First-principles data

According to harmonic transition-state theory on r²SCAN+rVV10//rev-vdW-DF2, the reaction Mo(CH2CHCH2)Cp(CO)2* → MoCp(CO)2* + CH2CHCH2* on Mo(110) precovered with 4.6 H per nm² (surface cell area 1.75 nm²) (remark: the same calculation in rev-vdW-DF2 missed its lab check on clean surfaces' barriers; only an estimate, as no saddle converged; may be too fast, as any rise to the separated fragments isn't counted) has a log10 of the reaction probability per collision from the gas (300 °C, if the layer doesn't block it) of 0.0.
According to dielectric-dependent r²SCAN hybrid on r²SCAN geometries, the perfect dislocation of pure screw character in Ge (germanium) in Fd-3m (Burgers vector 1/2⟨110⟩, line along ⟨110⟩, core structure: shuffle set, in the middle of a six-membered ring, dipole array with cores 19 Å apart) (remark: not checked against measurements; the cell has little or no gap, so it may not be converged; an electronic state is unsure) has a line energy (core and elastic parts) of 0.973 eV/Å.
At the r²SCAN+SOC level, SrPtIn2 in Cmcm (r2SCAN-relaxed structure, a < c < b) shows a product ρλ of resistivity and mean free path (constant mean free path, along a) of 18.8 ×10⁻¹⁶ Ω m², a product ρλ of resistivity and mean free path (constant mean free path, along b) of 28.3 ×10⁻¹⁶ Ω m², a product ρλ of resistivity and mean free path (constant mean free path, along c) of 17.1 ×10⁻¹⁶ Ω m² and a product ρλ of resistivity and mean free path (constant mean free path, from the conductivity's mean over directions) of 20.4 ×10⁻¹⁶ Ω m².
According to r²SCAN, Mg-Si co-doped wurtzite AlN with 4.17% Mg and 4.17% Si on the cation sites (zero external stress, single Al44Mg2Si2N48 SQS cell, lowest-lying free (unconstrained) switching path found, 48-f.u. cell) (remark: not checked against measurements) has a switching barrier of 88.6 meV per formula unit.